{"compound": "SnCuGd3S7", "space_group": "P63", "system": "neutral missing sulfur atom (v_S) (site 3 of 3), 24-atom simulation cell, with respect to the elemental phases", "method": "DFT (PBEsol)", "defect formation enthalpy ΔHf [eV]": 3.76}
{"compound": "TlKCl2", "space_group": "P4/mmm", "system": "neutral copper interstitial (Cu_i), 32-atom simulation cell, with respect to the elemental phases", "method": "SCAN+rVV10", "remark": "doubtful: it includes the strain energy of another functional's geometry", "defect formation enthalpy ΔHf [eV]": 2.40}
{"compound": "AlV15", "space_group": "Pm-3m", "system": "neutral boron interstitial (B_i), 32-atom supercell, V-rich conditions", "method": "TM", "remark": "doubtful: it includes the strain energy of another functional's geometry", "defect formation enthalpy ΔHf [eV]": 0.48}
{"compound": "WNbS2Se2", "space_group": "P3m1", "system": "neutral interstitial tungsten (W_i), 48-atom simulation cell, with respect to the elemental phases", "method": "DFT (r2SCAN)", "remark": "doubtful: it includes the strain energy of another functional's geometry", "defect formation enthalpy ΔHf [eV]": 5.38}
{"compound": "MnSrCs2Br6", "space_group": "P-3m1", "system": "neutral lithium interstitial (Li_i), 30-atom simulation cell, with respect to the elemental phases", "method": "N12", "remark": "doubtful: it includes the strain energy of another functional's geometry", "defect formation enthalpy ΔHf [eV]": 0.09}
{"compound": "In2AsBi", "space_group": "P-4m2", "system": "neutral In-on-As antisite, 32-atom cell, from the pure elements", "method": "vdW-DF-C09", "remark": "doubtful: it includes the strain energy of another functional's geometry", "defect formation enthalpy ΔHf [eV]": 1.19}
{"compound": "Zn3AuSr", "space_group": "I4mm", "system": "neutral missing strontium atom (v_Sr), 25-atom simulation cell, with respect to the elemental phases", "method": "PET-MAD-S 1.6 (machine-learned potential)", "defect formation enthalpy ΔHf [eV]": 3.13}
{"compound": "Al9Fe2Ba", "space_group": "P6/mmm", "system": "neutral boron interstitial (B_i), 24-atom simulation cell, with respect to the elemental phases", "method": "MACE-MPA-0 (machine-learned potential)", "defect formation enthalpy ΔHf [eV]": 1.56}